Calculated properties

An N atom (bonded to 2 C and Si) of intact adsorbed SiMe2(NMe2)2 on pristine monoclinic HfO₂(001) (adsorbed at an areal density of 0.95/nm²) was studied in r2SCAN on r2SCAN+rVV10 geometries (remark: the surface is metastable, as it has a lower form; a bond of the surface opens), where its Q_Bader of N (ground state) equals -1.59 e, its N Bader charge (core-hole state, incl. hole charge) equals -1.33 e and its core-hole-induced increase in the adsorbate's Bader electron count (overestimates CT) equals 0.10.
The Cd_Ga–Si_Ga pair in wurtzite gallium mononitride (charge 0, atom: N with 1 Si at 1.73 Å, 2 Ga at 1.95 to 1.96 Å and 1 Cd at 2.23 Å, 1.7 Å from the defect) was studied in r2SCAN, where its QTAIM atomic charge of N in the ground state equals -1.86 e and its N Bader charge variation ΔQ with respect to the perfect lattice equals -0.25 e.